Simulation summary

As2 Os1 Pt2 Sb2 Te2 [Pca21, no. 29], temperature: 300 by Boltzmann equation in PET-MAD, on a structure that the potential relaxed and DFT didn't → mean width of the phonons, as a share of their frequency, at 300 K by the Boltzmann equation in a learned potential 0.34 %, share of the lattice thermal conductivity that is tunnelling between modes at 300 K by the Boltzmann equation in a learned potential 2.29 %, share of the heat-carrying phonons' scattering that is by four-phonon collisions at 300 K by the Boltzmann equation in a learned potential 2.4 %, free path beyond which half of the heat is carried at 300 K by the Boltzmann equation in a learned potential 87.5 nm